| crystal | case | theory | remark | effective co-ordination number of boron | largest deviation of B from its ideal lattice site [angstrom] | mean lithium–ligand distance [angstrom] | minimum bond length around Li [angstrom] | effective co-ordination number of lithium | largest deviation of Li from its ideal lattice site [angstrom] |
|---|---|---|---|---|---|---|---|---|---|
| rock-salt MgO with 1 B and 1 Li on Mg sites in a 16-formula-unit supercell | space group Cm, lowest-energy configuration sampled, fully relaxed at zero pressure | r2SCAN+rVV10 | not checked against measurements | 3 | 1.02 | 2.063 | 1.946 | 5.2 | 0.25 |